Task: estimate the r2SCAN result for BaMg5In7 in Imm2.
Answer: colour CIELAB (L*) 89, colour CIELAB (a*) -1, colour CIELAB (b*) -2 and colour CIELAB (C*) 2

Task: estimate the r2SCAN result for Zr3Ir2Zn3 in P-62m.
Answer: colour CIELAB (L*) 78, colour CIELAB (a*) 2, colour CIELAB (b*) -2 and colour CIELAB (C*) 3

Task: estimate the r2SCAN result for Sr5In6 in P-6m2.
Answer: colour CIELAB (L*) 80, colour CIELAB (a*) -2, colour CIELAB (b*) 6 and colour CIELAB (C*) 6

Q: What does r2SCAN give for tetragonal UAu2Sn in I4/mmm?
A: The colour CIELAB (L*) is 84, the colour CIELAB (a*) is 0.00, the colour CIELAB (b*) is 13 and the colour CIELAB (C*) is 13.

Task: estimate the r2SCAN result for Au7Sn3 in C2/m.
Answer: colour CIELAB (L*) 89, colour CIELAB (a*) -1, colour CIELAB (b*) 3 and colour CIELAB (C*) 3

Task: estimate the r2SCAN result for hexagonal Hf5Ga3B in P63/mcm.
Answer: colour CIELAB (L*) 77, colour CIELAB (a*) 3, colour CIELAB (b*) 1 and colour CIELAB (C*) 3

Q: What does r2SCAN give for hexagonal Ta2VB6 in P6/mmm?
A: The colour CIELAB (L*) is 81, the colour CIELAB (a*) is 1, the colour CIELAB (b*) is 8 and the colour CIELAB (C*) is 8.

Task: estimate the r2SCAN result for tetragonal Ti2RhPt in P4/mmm.
Answer: colour CIELAB (L*) 78, colour CIELAB (a*) 2, colour CIELAB (b*) 4 and colour CIELAB (C*) 4

Task: estimate the r2SCAN result for MgNbIr2 in I4/mmm.
Answer: colour CIELAB (L*) 78, colour CIELAB (a*) -1, colour CIELAB (b*) -3 and colour CIELAB (C*) 3

Task: estimate the r2SCAN result for rhombohedral CuAu12Al6 in R-3.
Answer: colour CIELAB (L*) 88, colour CIELAB (a*) -1, colour CIELAB (b*) 2 and colour CIELAB (C*) 2

Task: estimate the r2SCAN result for Ba2RhPdIn4 in Amm2.
Answer: colour CIELAB (L*) 75, colour CIELAB (a*) 3, colour CIELAB (b*) 1 and colour CIELAB (C*) 3

Task: estimate the r2SCAN+rVV10 result for monoclinic La4SiAs2S in P2/m.
Answer: colour CIELAB (L*) 61, colour CIELAB (a*) 4, colour CIELAB (b*) -3 and colour CIELAB (C*) 5

Q: What does r2SCAN+rVV10 give for orthorhombic SrNiBi3 in Pmn21?
A: The colour CIELAB (L*) is 80, the colour CIELAB (a*) is 1, the colour CIELAB (b*) is 1 and the colour CIELAB (C*) is 2.

Task: estimate the r2SCAN result for Zr3C2Bi in P63/mmc.
Answer: colour CIELAB (L*) 76, colour CIELAB (a*) 7, colour CIELAB (b*) 9 and colour CIELAB (C*) 11

Task: estimate the r2SCAN result for orthorhombic trinickel boride in Pnma.
Answer: colour CIELAB (L*) 82, colour CIELAB (a*) -1, colour CIELAB (b*) 9 and colour CIELAB (C*) 9

Task: estimate the r2SCAN result for tetragonal FeRuIr2 in P4/mmm.
Answer: colour CIELAB (L*) 88, colour CIELAB (a*) -1, colour CIELAB (b*) 1 and colour CIELAB (C*) 1